GGA-PBEsol gives rhombohedral Cd2S2Te3Zn3 (No. 160) (+1.6% biaxial strain in the (0001) plane) a minimum optical phonon frequency ω_min at the Γ point (imaginary modes negative) of 24.95 1/cm.
PET-OMat-S (machine-learned potential) predicts that trigonal Ru3SnZr2 (No. 164) (remark: without LO-TO splitting) has a maximum zone-center phonon frequency (no LO-TO splitting) of 211 1/cm.